Calculations on P substituting for S in tetragonal Ag2CuS4Sb [I-42m, tetragonal] (substituted fraction x = 1/16) with r2SCAN yield a density of states within about 0.4 eV of the Fermi level of 0.248 states/eV per atom.